Calculated properties

1. ordered Zr0.75Ti0.25Se2 (space group Cmmm, orthorhombic): WC (remark: doubtful: it includes the strain energy of another functional's geometry) heat of formation -1.14 eV/atom
2. AgRb5O2Te (space group P4/mmm, tetragonal): DFT (r2SCAN) bulk elastic modulus 22 GPa